crystal, space group, method, remark, formation energy from the elements [eV/atom]
Se4 W1 Zr1, "P2/m, no. 10", DFT (LDA), -, -0.79
ZnNb2B6, P6/mmm, r2SCAN+rVV10, -, -0.37
Ca3 Cd1 O4, "Pm-3m, no. 221", DFT (LDA), doubtful: it includes the strain energy of another functional's geometry, -2.81
Ca1 Hf1 Li2 Se5 Sr1, "Cm, no. 8", DFT-HSE06, -, -1.74
Al1 Cd1 Sb1 Se1, "R3m, no. 160", DFT-r2SCAN, -, -0.55
Hf1 Mn2 Ti8 Zr1, "P-1, no. 2", DFT-r2SCAN, -, -0.02
Na2SrCdCl6, Fm-3m, MACE-MPA-0 (machine-learned potential), -, -1.72
Cu6 Mo1 Zn1, "P4/mmm, no. 123", MACE-MPA-0 (machine-learned potential), -, 0.17
Mg8 Ni1 Rh3, "C2/m, no. 12", DFT-PBEsol, -, -0.30
Nb2 Rh3 V1, "P4/mmm, no. 123", DFT-PBEsol, -, -0.41
Ag1 Al6 Cu1 Ti4, "C2/m, no. 12", MACE-MPA-0 (machine-learned potential), -, -0.33
Cu1 Sr2 Zn1, "R3m, no. 160", DFT (LDA), doubtful: it includes the strain energy of another functional's geometry, -0.11